Simulation summary

[r2SCAN] Sc₅S₆ (C2/m): lattice constant a = 6.359 Å, lattice constant b = 11.00 Å, lattice constant c = 6.354 Å
[r2SCAN] Na₃Ba₃As₂Bi (101̄0) surface (P6̄2m), 14.2 Å film: ionization energy = 2.17 eV
[r2SCAN] Mn2TiSe4 (Cm), (010) surface, 8.7 Å film: net moment = 1.43 μB/atom
[PBEsol] CoPtCu₄ (101̄0) surface (P3̄m1), 6.7 Å film: surface energy = 1.97 J/m2
[PBEsol] TiV2C2 (Immm): lowest optical phonon at the zone centre (negative if imaginary) = 223.5 cm⁻¹
[PBEsol] In₅Ga₃P₈ (P1), point defect Sn_{In} (site 1 of 5), 1 in 10 (remark: doubtful): substitution energy = 1.07 eV
[r2SCAN] Nb₃Mo₃AgAl (R3), neutral point defect Nb_{Mo}, 32-atom cell: density of states within about 0.4 eV of the Fermi level = 1.026 states/eV per atom
[r2SCAN+SOC] Nb₃Au (P4/mmm), point defect Ag_{Au}, 1 in 8: density of states within about 0.4 eV of the Fermi level = 0.862 states/eV per atom
[PBEsol] hexagonal magnesium diboride, point defect S_{B}, 1 in 48: substitution energy = -0.29 eV
[LDA] Ta₆Ni₇ (R3̄m): density of states within about 0.4 eV of the Fermi level = 1.014 states/eV per atom
[LDA] Pb₅SSe₂Te₂ (I4mm) (remark: doubtful: it includes the strain energy of another functional's geometry): energy of formation = -0.43 eV/atom
[r2SCAN+SOC] Ta3Al (Cmcm), (001) surface, 7.0 Å film: surface energy = 2.54 J/m2